- amorphous TiO2 with 4.1 OH per 100 Å² of surface, reaction Ru(tmm)(CO)3 → Ru(tmm)(CO)2* + CO (Ru(tmm)(CO)3 = tricarbonyl(trimethylenemethane)ruthenium) at a full inhibitor layer of butylphosphonic acid (bound by BuPO3H2 + OH* → PC4H10O3* + H2O; 3.4 per nm²), less one molecule per cell,, slab cell with a surface area of 1.46 nm²: HSE06-D3(BJ)//r²SCAN+rVV10 (remark: not checked against measurements; one patch of a glass that a learned potential made; the reference layer relaxed to a lower form) ΔE_rxn (separated reactants → adsorbed products) 1.97 eV, ΔE, separated reactants → separated products 2.10 eV
- wurtzite CoO(0001) with 5.7 bridging OH per nm² (a model of cobalt's native oxide), reaction O-H* + Hf(NMe2)4 → O-Hf(NMe2)3* + HNMe2 (Hf(NMe2)4 = tetrakis(dimethylamido)hafnium) at a full inhibitor layer of acetylacetone (enol) (bound by Hacac + OH* → C5H7O2* + H2O; 2.8 per nm²), 1.40 nm² cell: optB88-vdW//r²SCAN+rVV10 (remark: not checked against measurements; this method nearly closes the oxide's gap) ΔE_rxn (separated reactants → adsorbed products) -0.11 eV, ΔE, separated reactants → separated products 0.28 eV